First-principles data

## rhenium at the Σ9 (114)[1-10] symmetric tilt grain boundary in bcc tungsten, one solute atom per 0.85 nm²
RPBE results
remark: the same calculation in r2SCAN missed its lab check
E_seg at the most favorable segregation site, relative to a substitutional site in bulk W (negative if bound): -0.73 eV

## bare monoclinic HfO2(001), surface Hf atom (bonded to 6 O, and to O of the adsorbate; 1.1 Å below the adsorbate-free surface's top heavy atom) beside intact adsorbed H2O, coverage 0.95 per nm²
HSE06 ΔSCF on r²SCAN+rVV10 geometries results
remark: its lab check passed, but had no case like this; the surface is metastable, as it has a lower form; its calibration, in a metal, may not carry over; at best metastable, as a reacted form is lower; less sure for a transition metal in a compound
BE(Hf 4f7/2) relative to E_vac of the surface prior to adsorption (single-line experimental calibration): 22.25 eV

## amorphous Ga2O3, O atom (bonded to 3 Ga; 3.42 Å from the defect) at interstitial H (charge +1; as a hydroxyl; nearest metals Ga at 2.4 Å, Ga at 2.7 Å, Ga at 3.1 Å, Ga at 3.3 Å and Ga at 3.3 Å)
r2SCAN results
remark: not checked against measurements; a learned potential made the glass; without the cell's charged background, about 0.2 eV higher per unit of positive charge; with the core hole its sign may differ
initial-state O 1s core-level binding energy shift relative to the O average in the defect-free film: 0.40 eV
O 1s BE shift (initial state only, same atom, defective minus pristine): 0.04 eV

## adsorbate-free Si(100) with buckled Si-Si dimers in a p(2×2) arrangement, N atom (in C8H21N2Si; bonded to H, C and Si, and to Si of the surface) of reacted SiH2(NHtBu)2 (split into C8H21N2Si (on Si) and H (on Si)), coverage 0.42 per nm²
HSE06 ΔSCF on r²SCAN+rVV10 geometries results
remark: not checked against measurements; other products may be lower
core-level N 1s binding-energy shift (relative to N bonded to H, C and Si in gaseous SiH2(NHtBu)2): 1.22 eV

## H-covered In0.25Ga0.75N(0001), reaction Mg(C5H5)2(g) + H* → MgC5H5* + C5H6(g) (exchange with a surface group; the molecule's C atom bonds to the surface group's H atom, and the rest of the molecule stays on the surface) at a surface Ga atom, H on three top atoms in four, 1.11 nm² cell
RPBE//r²SCAN+rVV10 results
remark: not checked against measurements; one random arrangement of the alloy
energy barrier from a local minimum to a saddle point, largest along the path: 1.43 eV
reverse activation barrier, largest minimum-to-saddle rise: 0.48 eV

## zircon (ZrSiO₄), Se_{O}
r2SCAN results
d_NN(Se–O) at q = +3: 1.76 angstrom
off-centre displacement of the Se atom at charge +3: 0.87 angstrom
d_NN(Se–Si) at q = +1: 2.15 angstrom
off-centre displacement of the Se atom at charge +1: 0.51 angstrom
d_NN(Se–Si) at q = 0: 2.10 angstrom
off-centre displacement of the Se atom at charge 0: 0.50 angstrom

## the reaction Ru(chd)(CO)3* → Ru(cyclo[CH2CHCHCHCHCH])(CO)3* + H* on Ru(10-15) precovered with 5.9 CO per nm², 1.69 nm² cell, chd: 1,3-cyclohexadiene
harmonic transition-state theory on r²SCAN+rVV10//rev-vdW-DF2 results
remark: the same calculation in rev-vdW-DF2 missed its lab check on clean surfaces' barriers; the barrier may be far too high, as the path may not begin at the reactant's lowest pose
log₁₀ of the forward rate constant k_f (s⁻¹) at 200 °C: -1.1
log₁₀ of the forward rate constant k_f (s⁻¹) at 300 °C: 1.5
log₁₀ of the forward rate constant k_f (s⁻¹) at 400 °C: 3.3

## hexagonal La₂O₃, N_{O}, net spin 0 μB at charge +1 and 1 μB at charge 0, in a metastable form at charge +1
DD-r²SCAN results
remark: one charge is never the lowest (negative U); a lower electronic state was found; the carrier changes its orbital on the way; one vibration describes it poorly; from an extrapolated curve; such barriers missed their lab check, and real ones can be far lower
ΔE_b for electron capture, q = +1 (classical, from potential energy curves along the configuration coordinate): 0.01 eV

## IrSi (Pnma, no. 62), bound Ar–vacancy pair, with the vacancy on the Ir site,, Ar next to 1 Ir and 5 Si, host Si displaced off the lattice sites
PBEsol on rescaled r²SCAN geometries results
remark: not checked against measurements; the small cell strains the interstitial, raising its energy
binding energy of interstitial argon to the vacancy excluding ZPE (positive for attraction): 2.48 eV
E_b(Ar–vacancy) for interstitial Ar (positive = bound, incl. r²SCAN ZPE): 2.47 eV

## the reaction CH3CCH* → CH2CCH* + H* on Al-terminated Ni2Al3(10-11)
harmonic transition-state theory on r²SCAN+rVV10//rev-vdW-DF2 results
remark: the same calculation in rev-vdW-DF2 missed its lab check on barriers
log₁₀ of the forward rate constant k_f (s⁻¹) at 200 °C: 2.4
log₁₀ of the forward rate constant k_f (s⁻¹) at 300 °C: 4.2
log₁₀ of the forward rate constant k_f (s⁻¹) at 400 °C: 5.5
lg(k_rev/s⁻¹) at 300 °C, site-normalised, unit coverages: 1.6
common logarithm of the reaction probability per molecule striking the surface from the gas at 300 °C: 0.0

## (10-14) surface of NiCl₂ with one extra NiCl₂ unit, reaction Ni(Me2amd)* + Cl* + H(Me2amd)(g) → Ni(Me2amd)2* + HCl(g) (Me2amd = N,N'-dimethylacetamidinate) at the added Ni atom (originally bonded to 4 Cl), 1.44 nm² cell
RPBE//r²SCAN+rVV10 results
remark: not checked against measurements; another spin state is close in energy
reaction energy for uptake of the ligand: 0.33 eV

## H-covered Ge(001)-2×1, reaction Si2H6(g) + H* → SiH3* + SiH4(g) (exchange with a surface group; the molecule's Si atom gives one of its own H atoms to the leaving group, and takes the surface's) at a surface Sn atom next to Ge, 2.56 nm² cell
r²SCAN+rVV10 results
lower bound on the TS imaginary frequency: 41 cm^-1

## SiHI* → SiI* + H* on the Si/Ti-terminated C54-TiSi₂(131) surface (lattice parameters a < b < c)
optB88-vdW//rev-vdW-DF2 results
remark: not checked against measurements
reaction energy for separately adsorbed reactants and products: -0.04 eV

## bare anatase TiO2(101), surface Ti atom (bonded to 3 O, and to N of the adsorbate; 0.9 Å above the adsorbate-free surface's top heavy atom) beside the adsorbed product of the step Hf(NMe2)3* → Hf(NMe2)2* + NMe2* (earlier: Hf(NMe2)4 dissociates at its bond to NMe2), coverage 0.86 per nm²
HSE06 ΔSCF on r²SCAN+rVV10 geometries results
remark: its lab check passed, but had no case like this; its calibration, in a metal, may not carry over; the product may have lower forms; less sure, as electrons probably drifted into a level that the hole pulls down; less sure for a transition metal in a compound
BE(Ti 2p3/2) relative to E_vac of the surface prior to adsorption (single-line experimental calibration): 462.38 eV

## β-Si3N4(0001) with 6.0 NH2 and 6.0 NH per nm², band of the wag of NH2 bonded to Hf and Si (mixed with the rock of NH2 bonded to Si; twist of NH2 bonded to Hf and Si; the higher in wavenumber of 2 such; one mode per cell) at the reacting site after the step N-HfCl(NH2)2* + NH3 → N-Hf(NH2)3* + HCl (earlier: HfCl4 binds at N-H and loses Cl as HCl, then NH3 replaces the grafted group's Cl with NH2, releasing HCl (twice)), 1.5 nm² cell
PBEsol results
remark: not checked against measurements; the product may have lower forms; rough, from few k-points
infrared band strength per cell, summed over the two in-plane axes: 270 km/mol

## hydroxylated α-cristobalite SiO₂(101) (single silanols, 4.9 OH/nm²), band of the symmetric N-C stretch of CH3 bonded to N (3 modes per cell) at the reacting site after the step O-H* + HfCp(NMe2)3 → O-Hf(NMe2)3* + CpH, 1.6 nm² cell
rev-vdW-DF2 results
remark: such values missed their lab check in r2SCAN+rVV10; the product may have lower forms
mean harmonic wavenumber weighted by IR intensity: 940 cm^-1

## amorphous In2O3, O atom (neighbours In at 2.09 Å (which has 5 O), In at 2.18 Å (6 O), In at 2.22 Å (6 O), In at 2.27 Å (6 O)), defect-free, quenched sample 7
r2SCAN results
remark: not checked against measurements; a learned potential made the glass
initial-state O 1s core-level binding energy shift relative to the O average in the defect-free film: -0.05 eV

## amorphous In-Ga-O with In:Ga = 1:5, O atom (neighbours Ga at 1.85 Å (which has 4 O), Ga at 1.93 Å (5 O), Ga at 1.99 Å (4 O); 2.76 Å from the defect) at an O vacancy holding one H (charge 0; as H on metal; the missing O was bonded to 3 Ga; nearest metals Ga at 1.8 Å, Ga at 2.1 Å, Ga at 2.1 Å, In at 3.2 Å and Ga at 3.4 Å)
LAK on r²SCAN geometries results
remark: not checked against measurements; a learned potential made the glass; it may ionize in a larger cell; this form is never the stable one in HSE06
A_iso(¹⁷O): -77.3 MHz
smallest-magnitude ¹⁷O A-tensor principal component: -71.3 MHz
¹⁷O hyperfine coupling A_yy (intermediate-magnitude principal value): -71.8 MHz
¹⁷O hyperfine tensor eigenvalue of greatest magnitude: -88.7 MHz

## Mo-site Be in amorphous MoN, mean over sites
RPBE on r²SCAN geometries results
remark: not checked against measurements; a learned potential made the glass
substitutional formation energy referenced to bulk Be and bulk Mo: 0.03 eV

## clean Mo(100) surface after uptake of 5.1 H atoms/nm², reaction H(g) → H(surface), 0.79 nm² cell
RPBE//r²SCAN+rVV10 results
remark: r2SCAN+rVV10 missed its lab check; a rebuilt layer, which a real surface needn't reach; r2SCAN+rVV10's magnetism here may be an artefact
coverage-averaged reaction energy, 0 → this coverage: -2.83 eV

## the reaction Al(CH3CH(CH2)CH3)3* → Al(CH3CH(CH2)CH3)2* + CH3CH(CH2)CH3* on Al-terminated RuAl(100) precovered with 1.9 CH3CH(CH2)CH3 per nm², 1.61 nm² cell
rev-vdW-DF2 results
remark: this method missed its lab check on clean surfaces' barriers
barrier height from the adsorbed reactant to the transition state: 0.80 eV

## Ir(cod)Cp adsorbed on Ir(100), cod: 1,5-cyclooctadiene
rev-vdW-DF2 results
remark: this method missed its lab check on binding energies
adsorption free energy in the harmonic approximation at 200 °C and 10 Pa: -0.44 eV
adsorption free energy in the harmonic approximation at 300 °C and 10 Pa: -0.17 eV
adsorption free energy in the harmonic approximation at 400 °C and 10 Pa: 0.11 eV

## zinc-blende GaP, nearest-neighbor Si_{Ga}–O_{P} pair, charge -1, spin 1/2, about C1 symmetry, nucleus: Ga with 4 P at 2.37 to 2.39 Å, 4.25 Å from the atom with the most spin
HSE06 results
remark: this charge is never the stable one; the isotropic part lacks core polarization
gallium-69 hyperfine parameter along the principal axis of weakest coupling: 189 MHz
⁶⁹Ga principal hyperfine coupling constant (second largest in magnitude): 192 MHz
gallium-69 hyperfine parameter along the principal axis of strongest coupling: 205 MHz

## reactant complex (RC) of the protolysis Ti(NH₂)₃Br(g) + NH₃(g) → Ti(NH₂)₄(g) + HBr(g), singlet
ωB97X-D3(BJ) results
r_H–Br (bond formed during the reaction): 3.04 angstrom
Mayer bond order of the H–Br bond formed in the reaction: 0.00